First-principles data

Q: What does r²SCAN+U and HSE06 give for WCrSr2O6 in P2_1/c?
A: The ω_LO,max is 764 1/cm.

Q: What does r²SCAN+U and HSE06 give for NiTi4P6O24 in R-3?
A: The ω_LO,max is 1297 1/cm.

Task: estimate the r²SCAN and r²SCAN+rVV10 result for Cd3MgS4 in P-43m.
Answer: ω_LO,max 369 1/cm

Q: What does r2SCAN meta-GGA give for Sm3WO9B in P6_3?
A: The ω_LO,max is 1362 1/cm.

Q: What does r2SCAN meta-GGA give for PrZr3F15 in R3m?
A: The ω_LO,max is 664 1/cm.

Task: estimate the r²SCAN and r²SCAN+rVV10 result for MoWSeS3 in P3m1.
Answer: ω_LO,max 468 1/cm

Task: estimate the r²SCAN and HSE06 result for MgEuH4 in Cmc2_1.
Answer: ω_LO,max 1436 1/cm

Task: estimate the r2SCAN meta-GGA result for β-KBH4.
Answer: ω_LO,max 2410 1/cm

Q: What does r²SCAN+U and HSE06 give for Ba2FeScO6 in Fm-3m?
A: The ω_LO,max is 658 1/cm.

Q: What does r²SCAN and r²SCAN+rVV10 give for RhPS4 in P-1?
A: The ω_LO,max is 656 1/cm.

Q: What does r2SCAN meta-GGA give for warwickite MgScO4B?
A: The ω_LO,max is 1428 1/cm.

Q: What does r²SCAN and HSE06 give for VPtO4 in I4_1md?
A: The ω_LO,max is 771 1/cm.